First-principles data

PBEsol on HSE06 geometries run on m-ZrO2, La on the Zr site paired with Ti on the Zr site, charge 0, spin 1/2, about C1 symmetry, nucleus: Zr with 7 O at 2.01 to 2.35 Å, 2.16 Å from the atom with the most spin (remark: a lower, rearranged state exists; the isotropic part lacks core polarization) finished: ⁹¹Zr dipolar hyperfine term T (A∥ = a_iso + 2T) = -0.80 MHz
PBEsol on HSE06 geometries run on HfZrO4 (space group Pc), Ga on Hf's site next to La on Hf's site, polar orthorhombic phase, Hf and Zr in alternate (001) planes, charge -1, spin 1/2, about C1 symmetry, nucleus: Zr with 7 O at 2.05 to 2.24 Å, 2.24 Å from the atom with the most spin (remark: this charge is never the stable one; the isotropic part lacks core polarization) finished: ⁹¹Zr dipolar hyperfine term T (A∥ = a_iso + 2T) = 0.38 MHz